DFT-HSE06 predicts that HgCdSe2(110) surface in I-42d (HgCdSe2-terminated, with HgCdSe2 beneath, from the bulk band edges) has a CBM depth below vacuum of 5.32 eV.